DFT results

a-InGaZnO4, Ga atom (bonded to 5 O; 2.50 Å from the defect) at an O vacancy holding two H (charge +2; as one H on metal and a hydroxyl; the missing O was bonded to 2 In and 1 Ga; nearest metals Ga at 1.8 Å, In at 2.1 Å, In at 3.0 Å, Ga at 3.7 Å and Ga at 3.7 Å)
functional: r2SCAN meta-GGA
remark: not checked against measurements; a learned potential made the glass; without the cell's charged background, about 0.2 eV higher per unit of positive charge; with the core hole its sign may differ
Ga 1s XPS binding energy shift (initial-state approximation) referenced to the mean of all Ga sites in the defect-free film: 0.23 eV
Ga 1s binding energy shift in the initial-state approximation, relative to the same atom without the defect: 0.54 eV

amorphous Ga2O3, Ga atom (bonded to 4 O; 3.77 Å from the defect) at an O vacancy (charge 0; the missing O was bonded to 3 Ga; nearest metals Ga at 1.5 Å, Ga at 1.6 Å, Ga at 2.2 Å, Ga at 3.4 Å and Ga at 3.5 Å)
functional: r2SCAN meta-GGA
remark: not checked against measurements; a learned potential made the glass; with the core hole its sign may differ
Ga 1s XPS binding energy shift (initial-state approximation) referenced to the mean of all Ga sites in the defect-free film: -0.03 eV
Ga 1s binding energy shift in the initial-state approximation, relative to the same atom without the defect: 0.02 eV